DFT results

1. Ba$_{4}$ZnBi$_{5}$ [C2/m, monoclinic]: DFT-r2SCAN (remark: doubtful: the cell's symmetry or starting geometry may have kept it from a lower structure) frequency of the highest optical mode at Γ in the computed cell 190.8 cm^-1